[PBEsol] AgIn2Mg9 [P4/mmm, tetragonal], neutral Ag monovacancy (VAg), vs. pure elements, 48 atoms/cell: ΔEf = 1.2 eV
[r2SCAN+SOC] Ag8SnSr3 [Cm, monoclinic], neutral Ar in an interstitial position (Ar_i), vs. pure elements, 36 atoms/cell (remark: doubtful: it includes the strain energy of another functional's geometry): ΔEf = 3.2 eV
[SevenNet-0 (machine-learned potential)] CN3VW3 [P3m1, trigonal], neutral C monovacancy (v_C), vs. pure elements, 32 atoms/cell: ΔEf = 1.5 eV
[PBEsol] O8Ru3Ti [P2/m, monoclinic], neutral O monovacancy (VO) (site 2 of 4), vs. pure elements, 48 atoms/cell: ΔEf = 3.2 eV